| crystal | symmetry | case | experimental value | theory | remark | γ_surf [J m-2] |
|---|---|---|---|---|---|---|
| (1 1 0)-oriented La5CS4 surface | I4/m, tetragonal | slab thickness = 19.3 Å | - | PBEsol | - | 0.85 |
| copper phosphide CuP4 | P2_1/c, monoclinic | (0 1 0) slab, slab thickness = 9.7 Å | - | HISS | doubtful: it includes the strain energy of another functional's geometry | 0.63 |
| barium copper oxide Ba2CuO3 | Immm, orthorhombic | (1 0 0) slab, slab thickness = 5.6 Å | - | MS-PBEl | doubtful: it includes the strain energy of another functional's geometry | 1.20 |
| BaCo2N2 | I4/mcm | (101) surface, 10.0 Å film | - | PBEsol | - | 1.19 |
| Au | Fm-3m | (10-11) surface, 12.1 Å film | Au (Fm-3m): mean surface energy = 1.41 J/m² (at melting point, in vacuum, zero creep) | TM | doubtful: it includes the strain energy of another functional's geometry | 1.19 |
| Ti-Ru-Ga compound Ti2Ru3Ga | P-3m1, trigonal | (10-10) slab, slab thickness = 7.4 Å | - | rev-vdW-DF2 | doubtful: it includes the strain energy of another functional's geometry | 2.82 |
| (11-20)-oriented PbFrCO3F surface | P-6m2, hexagonal | slab thickness = 8.1 Å | - | PET-MAD-S 1.6 (machine-learned potential) | doubtful: the cells may differ in a second way, such as a distortion that only some of them made, so their differences needn't come from the stated change | 0.27 |
| (0 0 1)-oriented trinickel phosphide surface | Cmcm, orthorhombic | slab thickness = 6.6 Å | - | PBEsol | - | 2.25 |
| Mg-La-Au-Zn compound Mg2LaAu4Zn | R-3m, rhombohedral | (11-20) slab, slab thickness = 11.3 Å | - | PET-OMAD-S (machine-learned potential) | - | 0.87 |
| (1 1 0)-oriented ordered GaP0.5Sb0.5 surface | I-42d, tetragonal | slab thickness = 16.3 Å | - | HISS | doubtful: it includes the strain energy of another functional's geometry | 0.74 |
| Rh-Co compound Rh3Co7 | Amm2, orthorhombic | (1 1 0) slab, slab thickness = 3.9 Å | - | r²SCAN | - | 2.35 |
| VWRu | P4/nmm | (100) surface, 6.1 Å film | - | PBEsol | - | 3.38 |
| uranium tungsten carbide UWC2 | Pnma, orthorhombic | (0 1 0) slab, slab thickness = 8.0 Å | - | r²SCAN | - | 3.11 |
| Sc-Zn-In compound ScZnIn2 | Cmcm, orthorhombic | (0 0 1) slab, slab thickness = 9.9 Å | - | mBEEF | doubtful: it includes the strain energy of another functional's geometry | 0.81 |
| VRh3 | P63/mmc | (0001) surface, 10.7 Å film | - | PET-OMat-S (machine-learned potential) | - | 2.11 |
| Rb2GeBr2I2 | I4/mmm | (100) surface, 13.6 Å film | - | TM | doubtful: it includes the strain energy of another functional's geometry | 0.20 |